Computed values

Within PBEsol, Zn$_{2}$Be$_{3}$SeTe$_{4}$ (space group R3m) (-2.25% uniaxial strain along [11-20]) is found to have a V/N of 23 Å3/atom.